DFT results

LAK on r²SCAN geometries gives an In atom (neighbours O at 2.04, 2.09, 2.10, 2.18 and 2.33 Å; nearest metal Ga at 2.98 Å; 4.19 Å from the defect) at an O vacancy (charge +1; the missing O was bonded to 2 In and 1 Ga; nearest metals Ga at 2.0 Å, In at 2.3 Å, In at 2.6 Å, Zn at 2.8 Å and In at 3.1 Å) in melt-quenched amorphous InGaZnO₄ (quench rate 270 K/ps) (remark: a learned potential made the glass; this form is never the stable one in HSE06) an atomic s spin population ρ_s in the PAW sphere of 0.005 electrons, an atomic p spin population (PAW sphere) of 0.001 electrons and an on-site d spin population (PAW sphere) of 0.000 electrons.